Simulation summary

Task: estimate the WC result for Ni2SeO in P4/mmm (remark: doubtful).
Answer: net magnetic moment μ 0.2 μB per atom

Q: What does WC give for a sheet of SnI2?
A: The computed E_g is 1.9 eV.

Q: What does PET-OMat-S+D3(BJ) (machine-learned potential) give for HfTi3O8 in C2/m (+1.5% uniaxial strain along [001])?
A: The strain energy per atom is 1.142 meV per atom and the uniaxial tensile stress (negative in compression) is 2.372 GPa.

Q: What does PBE give for AgC2FeO6 in R-3, no. 148 (ε = -3% along [0001], all other strain components zero) (remark: not the ground state)?
A: The maximum atom-resolved spin moment is 3.793 μB, the strain energy per atom is 2.227 meV per atom and the uniaxial tensile stress (negative in compression) is -2.195 GPa.